Simulation summary

Task: estimate the DFT (PBE) result for antifluorite Rb2S in Fm-3m.
Answer: electron band mass 0.34 m₀